Computed values

Calculations on K4RhO4 in I4/m with DFT (r2SCAN) yield a largest atomic magnetic moment of 1.34 Bohr magnetons, a saturation magnetic polarisation Js of 0.00 T and an energetic preference for ferromagnetism over the lowest-lying alternative ordering of -7 meV per magnetic atom. Calculations on Ti2FeCu3Al2 in Pn-3m with DFT (r2SCAN) yield a largest atomic magnetic moment of 1.91 Bohr magnetons, a saturation magnetic polarisation Js of 0.00 T, an abs((N_↑ − N_↓)/(N_↑ + N_↓)) at EF of 0.0 % and an energetic preference for ferromagnetism over the lowest-lying alternative ordering of -48 meV per magnetic atom. Calculations on Cs6Ni2O7 in P-1 with r2SCAN+rVV10 yield a largest atomic magnetic moment of 1.87 Bohr magnetons, a saturation magnetic polarisation Js of 0.00 T and an energetic preference for ferromagnetism over the lowest-lying alternative ordering of -154 meV per magnetic atom. Calculations on Fe2Ni6N in Fm-3m with DFT (PBEsol) (remark: the magnetic order is undecided) yield a largest atomic magnetic moment of 3.02 Bohr magnetons, a saturation magnetic polarisation Js of 1.15 T, an abs((N_↑ − N_↓)/(N_↑ + N_↓)) at EF of 88 % and an energetic preference for ferromagnetism over the lowest-lying alternative ordering of 0.0 meV per magnetic atom. Calculations on MoOF in Pmn21 with r2SCAN+U yield a largest atomic magnetic moment of 1.63 Bohr magnetons, a saturation magnetic polarisation Js of 0.00 T and an energetic preference for ferromagnetism over the lowest-lying alternative ordering of -37 meV per magnetic atom. Calculations on Ba2FeTcO6 in P4/mmm with r2SCAN+U yield a largest atomic magnetic moment of 3.94 Bohr magnetons, a saturation magnetic polarisation Js of 0.00 T, an abs((N_↑ − N_↓)/(N_↑ + N_↓)) at EF of 0.0 % and an energetic preference for ferromagnetism over the lowest-lying alternative ordering of -94.5 meV per magnetic atom. When CrVF5 (C2/c) is measured, the saturation moment per atom is 0.123 μB. With DFT (PBE), we obtain for CrVF5 in C2/c a largest atomic magnetic moment of 2.36 Bohr magnetons, a saturation magnetic polarisation Js of 0.00 T and an energetic preference for ferromagnetism over the lowest-lying alternative ordering of -10 meV per magnetic atom. With DFT (r2SCAN), we obtain for GdCo3Ni2 in P6/mmm a largest atomic magnetic moment of 7.21 Bohr magnetons, a saturation magnetic polarisation Js of 0.20 T, an abs((N_↑ − N_↓)/(N_↑ + N_↓)) at EF of 74 % and an energetic preference for ferromagnetism over the lowest-lying alternative ordering of -45 meV per magnetic atom. Calculations on Na2OsTaO6 in P21/c with DFT (r2SCAN) yield a largest atomic magnetic moment of 1.07 Bohr magnetons, a saturation magnetic polarisation Js of 0.00 T and an energetic preference for ferromagnetism over the lowest-lying alternative ordering of -268 meV per magnetic atom. Calculations on KCuMnS3 in Cmcm with DFT (r2SCAN) yield a largest atomic magnetic moment of 3.46 Bohr magnetons, a saturation magnetic polarisation Js of 0.30 T, an abs((N_↑ − N_↓)/(N_↑ + N_↓)) at EF of 73 % and an energetic preference for ferromagnetism over the lowest-lying alternative ordering of 2 meV per magnetic atom. Calculations on Ce2Ti2Sn2N in I4/mmm with DFT (PBE) yield a largest atomic magnetic moment of 0.76 Bohr magnetons, a saturation magnetic polarisation Js of 0.21 T, an abs((N_↑ − N_↓)/(N_↑ + N_↓)) at EF of 49 % and an energetic preference for ferromagnetism over the lowest-lying alternative ordering of 3 meV per magnetic atom. As measured, LiFeO2 (tetragonal, I41/amd) has an ordered moment of 4.5 μB (for Fe, 77 K). Calculations on LiFeO2 (lithium iron dioxide) in P-4m2 with r2SCAN+U yield a largest atomic magnetic moment of 3.71 Bohr magnetons, a saturation magnetic polarisation Js of 0.00 T and an energetic preference for ferromagnetism over the lowest-lying alternative ordering of -274 meV per magnetic atom.